First-principles data

formula; case; theory; remark; core-level O 1s binding energy (from the Fermi level, calibrated to one measured line) [eV]
pristine TiN(100); "O atom (bonded to C, and to Ti of the surface; O-C 1.18 Å, O-surface Ti 2.25 Å; one of 2 alike) of intact adsorbed tricarbonyl(1,3-cyclohexadiene)ruthenium, 0.86 nm⁻² coverage"; PBEsol ΔSCF on r2SCAN+rVV10 geometries; its lab check passed, but had no case like this; 533.31
pristine copper (111) substrate; "O atom (in OH; bonded to H, and to 2 Cu of the surface) of reacted H2O2 (split into 2 × OH (on Cu)), 1.14 nm⁻² coverage"; RPBE ΔSCF on r2SCAN+rVV10 geometries; other products may be lower; 530.56